CaCl2, sheet, +1.5% uniaxial strain in its plane, at right angles to a shortest lattice vector
functional: LDA
E_vac − E_VBM: 8.22 eV

rhombohedral AgSbS2 (silver antimony sulfide) (space group R3m)
functional: PBE
formation enthalpy: -0.13 eV/atom
experimental value: AgSbS2 (phase not stated): formation enthalpy = -103 kJ/mol (298 K, EMF)

cubic CsGeCl3 (space group Pm-3m)
functional: optB88-vdW
computed Eg^dir: 1.089 eV

Sn4C3Ge (space group P3m1), -0.75% biaxial strain in the (11-20) plane
functional: PET-MAD-S 1.6 (machine-learned potential)
strain energy per atom: 1.338 meV/atom
half-trace of the in-plane stress tensor (compression negative): -1.546 GPa

trigonal CuRu3Al2 (space group P-3m1)
functional: PBE+SOC
DOS within ~0.2 eV of EF: 1.121 states/eV per atom

orthorhombic Hf2Mo2CN (space group Cmmm), on the lattice of Ti2Mo2CN
functional: PBE
DOS within ~0.2 eV of EF: 0.582 states/eV per atom

CoGe2 (space group Cmce), +1% biaxial strain in the (001) plane
functional: PBEsol
DOS within ~0.4 eV of EF: 0.420 states/eV per atom
strain energy per atom: 2.445 meV/atom
half-trace of the in-plane stress tensor (compression negative): 2.795 GPa

In3GaAl2N6 (space group Cm), +2.4% biaxial strain in the (001) plane
functional: r2SCAN
computed Eg^dir: 1.270 eV

TaWN2 (space group Pmm2), -0.5% biaxial strain in the (010) plane
functional: MACE-MPA-0 (machine-learned potential)
remark: without LO-TO splitting
maximum zone-center phonon frequency (no LO-TO splitting): 534 cm-1

Ti3MoAl8 (space group Amm2), -1.5% uniaxial strain along [100]
functional: EAM (force field)
V/N: 17.0 Å3/atom

monoclinic Cs4K2Mn2O7 (space group P21/c)
functional: PBE+U
largest local magnetic moment (spin contribution): 3.110 Bohr magnetons

CaPbHfTiO6 (space group I-4), +1% biaxial strain in the (110) plane
functional: PET-MAD-S 1.6+D3(BJ) (machine-learned potential)
V/N: 12.5 Å3/atom

monoclinic PtPdGeSi (space group P21)
functional: PBE
formation enthalpy: -0.40 eV/atom

TiMoN2 (space group P-3m1)
functional: PET-OMAD-S (machine-learned potential)
lowest zone-center optical phonon frequency (negative if imaginary): 203.4 cm-1

rhombohedral ZnZrO3 (zinc zirconate) (space group R3c)
functional: LDA
V/N: 11.3 Å3/atom

ZrTiGe2 (space group Pmn21), on the lattice of ZrTiSi2
functional: r2SCAN
DOS within ~0.2 eV of EF: 0.240 states/eV per atom

Fe2SeTe (space group P-6m2), +3% uniaxial strain along [1-100]
functional: PBEsol
net magnetization: 0.87 μB/atom

Sc2BiFeO6 (space group Cm)
functional: PBEsol
net magnetization: 0.50 μB/atom

TaSiAs (space group P4/nmm)
functional: PBE
DOS within ~0.2 eV of EF: 0.259 states/eV per atom

rhombohedral SnCu (space group R-3m), on the lattice of AlCu
functional: LDA
computed energy band gap: 0.00 eV

orthorhombic HfSn2SiO8 (space group Cmmm)
functional: revTPSS
mh* (harmonic average over directions): 1.790 m_e

monoclinic Sn3GeSi2N8 (space group Pm), -2.4% biaxial strain in the (001) plane
functional: PBEsol
unit cell dimension a: 7.791 angstrom
lattice parameter b: 3.115 angstrom
cell length c: 8.167 angstrom
density: 5.519 g cm⁻³
average distance from each atom to its closest neighbor: 1.856 angstrom
smallest first-neighbour distance of tin: 1.970 angstrom

trigonal InGaAlSb3 (space group P3m1)
functional: r2SCAN
computed energy band gap: 0.21 eV

orthorhombic BaCaAsI (space group Pmm2)
functional: PBEsol
electron effective mass: 0.31 m_e